Calculated properties

fully strained Si<sub>0.5</sub>Ge<sub>0.5</sub> epilayer on (001)-oriented silicon, Ge atom (bonded to 2 Si at 2.42 to 2.47 Å and 1 Ge at 2.45 Å; 2.1 Å from the defect's centre; 6.4 Å into the Si0.5Ge0.5 from the interface) at a Ge vacancy (charge -1; spin moment 1 μB; 7.8 Å into the Si0.5Ge0.5 from the interface) in a stack by PBEsol ΔSCF on HSE06 geometries (remark: atoms' shifts narrowly missed their lab check; one small model of the interface; the mean of any spin-split line) => core-level Ge 2p binding-energy shift (relative to the mean line inside the Si0.5Ge0.5 without the defect) -0.74 eV
diamond-cubic Ge (space group Fd-3m), In on Ge's site next to N on Ge's site, at the measured lattice, charge 0, atom: Ge with 1 N at 2.06 Å and 3 Ge at 2.48 to 2.52 Å, 2.1 Å from the defect by HSE06 ΔSCF on r²SCAN geometries (remark: such values missed their lab check; one k-point can split like atoms by about 0.3 eV) => core-level Ge 2p binding-energy shift (relative to the perfect crystal) 0.69 eV